{"formula": "zircon (ZrSiO4)", "case": "substitutional Y on the Zr site (Y_Zr), 0 charge state, S = 1/2, symmetry close to C1", "xc": "DD-PBE0 on HSE06 geometries", "remark": "the defect's images may have set the spin's place", "net spin on all the O atoms [electrons]": 1.03, "net spin on all the Si atoms [electrons]": -0.01, "net spin on all the Y atoms [electrons]": 0.00, "net spin on all the Zr atoms [electrons]": -0.02}
{"formula": "monoclinic ZrO2", "sg": "P21/c", "case": "Si on Zr's site next to a vacancy of O, charge -1, spin 1/2, on the O site with 3 Zr at a mean 2.09 Å, about C1 symmetry", "xc": "DFT-HSE06", "net spin on all the O atoms [electrons]": 0.25, "net spin on all the Si atoms [electrons]": 0.48, "net spin on all the Zr atoms [electrons]": 0.27}